Simulation summary

According to DFT (r2SCAN), tetragonal FeCo₅Ga₄ (P4/mmm) has a shortest Fe–Co distance of 2.45 angstrom and a shortest Co–Ga distance of 2.47 angstrom. At the DFT (r2SCAN) level, monoclinic PdPt₃Sb₂ (C2/m) shows a shortest Pt–Sb distance of 2.63 angstrom and a shortest Pd–Sb distance of 2.71 angstrom. According to DFT (r2SCAN), WAl2 (P6422) has a shortest W–Al distance of 2.65 angstrom. According to DFT (r2SCAN), cubic MgRu₄Sb₁₂ (Im-3) has a shortest Ru–Sb distance of 2.63 angstrom and a shortest Mg–Sb distance of 3.48 angstrom. At the DFT (r2SCAN) level, hexagonal TbHS (P-6m2) shows a shortest Tb–H distance of 2.17 angstrom and a shortest Tb–S distance of 2.87 angstrom. At the r2SCAN+U level, Sr3LaMn2O8 (Amm2) shows a shortest Mn–O distance of 1.92 angstrom, a shortest La–O distance of 2.40 angstrom and a shortest Sr–O distance of 2.45 angstrom. At the DFT (r2SCAN) level, monoclinic BaGa₂Si₂O₈ (P2₁/c) shows a shortest Si–O distance of 1.61 angstrom, a shortest Ga–O distance of 1.80 angstrom and a shortest Ba–O distance of 2.73 angstrom. At the DFT (r2SCAN) level, Mg3Pd2Au (P4/mmm) shows a shortest Mg–Pd distance of 2.74 angstrom and a shortest Mg–Au distance of 2.82 angstrom. At the r2SCAN+U level, tetragonal RbNa₂MoO₄ (I-42m) shows a shortest Mo–O distance of 1.85 angstrom, a shortest Na–O distance of 2.32 angstrom and a shortest Rb–O distance of 2.93 angstrom. According to r2SCAN+rVV10, monoclinic IBr₃Cl₂ (C2/c) has a shortest Br–Cl distance of 2.40 angstrom and a shortest I–Br distance of 2.57 angstrom. At the r2SCAN+rVV10 level, orthorhombic Cs₂NiRh₂Se₄ (Fmmm) shows a shortest Ni–Se distance of 2.33 angstrom, a shortest Rh–Se distance of 2.44 angstrom and a shortest Cs–Se distance of 3.63 angstrom. At the DFT (r2SCAN) level, Pd3Pt4Au2 (P3m1) shows a shortest Pt–Au distance of 2.73 angstrom, a nearest-neighbour Au–Au distance of 2.76 angstrom, a nearest-neighbour Pd–Pd distance of 2.76 angstrom and a nearest-neighbour Pt–Pt distance of 2.76 angstrom. At the r2SCAN+rVV10 level, orthorhombic Cs₂ZnBr₄ (Pnma) shows a shortest Zn–Br distance of 2.39 angstrom and a shortest Cs–Br distance of 3.56 angstrom. At the r2SCAN+rVV10 level, NaNbO(SeO3)2 (Cmc21) shows a shortest Se–O distance of 1.65 angstrom, a shortest Nb–O distance of 1.82 angstrom and a shortest Na–O distance of 2.38 angstrom. According to r2SCAN+rVV10, monoclinic C₄H₆N₆O₃ (C2/c) has a shortest H–O distance of 1.00 angstrom, a shortest H–N distance of 1.01 angstrom, a shortest C–N distance of 1.30 angstrom and a shortest O–N distance of 1.37 angstrom. At the r2SCAN+U+rVV10 level, rhombohedral Mn₃GeBr₈ (R-3m) shows a shortest Mn–Br distance of 2.70 angstrom and a shortest Ge–Br distance of 2.79 angstrom. According to r2SCAN+rVV10, Pm6US12 (R-3) has a shortest U–S distance of 2.55 angstrom and a shortest Pm–S distance of 2.74 angstrom. At the DFT (r2SCAN) level, orthorhombic Mg₃Pd₇P₂ (Cmmm) shows a shortest Pd–P distance of 2.23 angstrom and a shortest Mg–Pd distance of 2.76 angstrom. According to DFT (r2SCAN), monoclinic K₂TcO₄ (C2/m) has a shortest Tc–O distance of 1.77 angstrom and a shortest K–O distance of 2.70 angstrom. At the DFT (r2SCAN) level, Pt9Cu2In (P4/mmm) shows a shortest Pt–Cu distance of 2.72 angstrom, a nearest-neighbour Pt–Pt distance of 2.73 angstrom and a shortest Pt–In distance of 2.78 angstrom. At the DFT (r2SCAN) level, Pu3SnH (Pm-3m) shows a shortest Pu–H distance of 2.42 angstrom and a shortest Pu–Sn distance of 3.42 angstrom. According to r2SCAN+U+rVV10, tetragonal V₃As₂O₉ (P4bm) has a shortest V–O distance of 1.61 angstrom and a shortest As–O distance of 1.79 angstrom. At the DFT (r2SCAN) level, tetragonal Pd₉Au₂Sn (P4/mmm) shows a nearest-neighbour Pd–Pd distance of 2.78 angstrom, a shortest Pd–Sn distance of 2.78 angstrom and a shortest Pd–Au distance of 2.79 angstrom. At the DFT (r2SCAN) level, WFe3Al2 (P4/mmm) shows a shortest Fe–Al distance of 2.53 angstrom and a shortest W–Fe distance of 2.59 angstrom.